Formula & System & Method & Remark & Result \\
\hline
gaseous VO2 & name: vanadium dioxide & r2SCAN-D4//ωB97X-D3(BJ) & not checked against measurements; not a one-electron transition, so may not be a spectrum's first strong band & vertical electron affinity 1.90 eV; anion vertical detachment energy 2.04 eV \\
gaseous TiI2 & name: titanium diiodide & CCSD(T)//ωB97X-D3(BJ) & not checked against measurements; probably a little low, as the bonds to iodine come out too short & vertical electron affinity 1.34 eV \\
gaseous SnF3I & name: trifluoroiodotin & CCSD(T)//ωB97X-D3(BJ) & not checked against measurements; probably a little low, as the bonds to iodine come out too short & vertical electron affinity 1.39 eV; anion vertical detachment energy 3.59 eV \\
gaseous MoCp & name: (cyclopentadienyl)molybdenum & B2GP-PLYP-D3(BJ)//ωB97X-D3(BJ) & not checked against measurements & vertical electron affinity 0.81 eV; adiabatic electron affinity 0.95 eV; anion vertical detachment energy 1.02 eV \\
gaseous IrI(CO)3 & name: tricarbonyliodoiridium & ωB97M-V//ωB97X-D3(BJ) & not checked against measurements; probably a little low, as the bonds to iodine come out too short & vertical electron affinity 1.40 eV; anion vertical detachment energy 2.28 eV \\
gaseous Ni(PF3)3 & name: tris(trifluorophosphine)nickel & r2SCAN-D4//ωB97X-D3(BJ) & not checked against measurements & vertical electron affinity 1.42 eV; adiabatic electron affinity 1.94 eV; anion vertical detachment energy 2.28 eV \\
gaseous O3 & name: ozone & PBE0-D3(BJ)//ωB97X-D3(BJ) & not checked against measurements & vertical electron affinity 2.13 eV; anion vertical detachment energy 2.49 eV \\
gaseous Ru(allyl)I(CO) & name: (allyl)(carbonyl)iodoruthenium & B2GP-PLYP-D3(BJ)//ωB97X-D3(BJ) & not checked against measurements; probably a little low, as the bonds to iodine come out too short & vertical electron affinity 0.90 eV; anion vertical detachment energy 3.09 eV \\
gaseous InClI & name: chloroiodoindium & B2GP-PLYP-D3(BJ)//ωB97X-D3(BJ) & not checked against measurements; probably a little low, as the bonds to iodine come out too short & vertical electron affinity 2.66 eV; anion vertical detachment energy 3.57 eV \\
gaseous SrI & name: strontium monoiodide & r2SCAN-D4//ωB97X-D3(BJ) & not checked against measurements; the neutral has a lower form; probably a little low, as the bonds to iodine come out too short & vertical electron affinity 0.99 eV \\
gaseous FeF(CO) & name: carbonylfluoroiron & ωB97M-V//ωB97X-D3(BJ) & not checked against measurements; spin-contaminated & vertical electron affinity 1.09 eV; adiabatic electron affinity 1.26 eV; anion vertical detachment energy 1.50 eV \\
gaseous RuOBr & name: bromooxoruthenium & B2GP-PLYP-D3(BJ)//ωB97X-D3(BJ) & not checked against measurements; a ground state's spin is unsure; spin-contaminated; an electronic state is unsure & vertical electron affinity 1.88 eV \\